First-principles data

pristine am-InGaZnO$_4$ surface, Cl atom (bonded to Zr) of intact adsorbed ZrCl4, coverage 0.86 per nm² | HSE06 ΔSCF on r²SCAN+rVV10 geometries (remark: its lab check passed, but had no case like this; one small patch, and a learned potential made the glass) | binding energy E$_b$ of the chlorine 2p3/2 level with respect to the vacuum level of the surface without adsorbates (calibrated to one measured line): 204.29 eV
hydroxylated monoclinic HfO2(-111), with 2.3 terminal OH and 2.3 bridging OH per nm², Cl atom (bonded to Hf of the surface; accepting an H bond from O) of reacted ZrCl4 (split into Cl3Zr (on Hf and O) and Cl (on Hf)), coverage 0.76 per nm² | r²SCAN ΔSCF on r²SCAN+rVV10 geometries (remark: its lab check passed, but had no case like this; other products may be lower) | binding energy E$_b$ of the chlorine 2p3/2 level with respect to the vacuum level of the surface without adsorbates (calibrated to one measured line): 202.59 eV
Mo(110)-(2×1)-O (θ = 1/2, 3-fold hollow sites), Cl atom (in ClH2Si; bonded to Si) of reacted SiH2Cl2 (split into ClH2Si (on O) and Cl (on Mo)), coverage 0.89 per nm² | PBEsol ΔSCF on r²SCAN+rVV10 geometries (remark: its lab check passed, but had no case like this; other products may be lower) | E$_B$(Cl 2p3/2) (E$_F$ = 0, calibrated to one experimental line): 199.98 eV
clean Si(100)-p(2×2) surface with asymmetric dimers, Cl atom (bonded to Si; Cl-Si 2.26 Å) of intact adsorbed Si2Cl6, coverage 0.85 per nm² | HSE06 ΔSCF on r²SCAN+rVV10 geometries (remark: its lab check passed, but had no case like this; at best metastable, as a reacted form is lower) | binding energy E$_b$ of the chlorine 2p3/2 level with respect to the vacuum level of the surface without adsorbates (calibrated to one measured line): 203.08 eV
Ru(0001)-(2×2) with 0.25 ML of O in hcp sites, Cl atom (bonded to 3 Ru of the surface) of reacted WOCl4 (split into Cl3OW (on O and Ru) and Cl (on Ru)), coverage 0.99 per nm² | r²SCAN ΔSCF on r²SCAN+rVV10 geometries (remark: its lab check passed, but had no case like this; other products may be lower) | E$_B$(Cl 2p3/2) (E$_F$ = 0, calibrated to one experimental line): 198.41 eV
β-Si$_3$N$_4$(0001) termination carrying 6.0 NH$_2$ + 6.0 NH per nm², Cl atom (bonded to Ta; accepting an H bond from N; one of 4 alike) of intact adsorbed TaCl5, coverage 0.67 per nm² | PBEsol ΔSCF on r²SCAN+rVV10 geometries (remark: its lab check passed, but had no case like this; a bond of the surface opens) | binding energy E$_b$ of the chlorine 2p3/2 level with respect to the vacuum level of the surface without adsorbates (calibrated to one measured line): 202.04 eV
pristine am-Al$_2$O$_3$ surface, Cl atom (in Cl3Hf; bonded to Hf; Cl-Hf 2.30 Å) of reacted HfCl4 (split into Cl3Hf (on Al and O) and Cl (on Al)), coverage 0.90 per nm² | PBEsol ΔSCF on r²SCAN+rVV10 geometries (remark: its lab check passed, but had no case like this; one small patch, and a learned potential made the glass; other products may be lower) | binding energy E$_b$ of the chlorine 2p3/2 level with respect to the vacuum level of the surface without adsorbates (calibrated to one measured line): 205.41 eV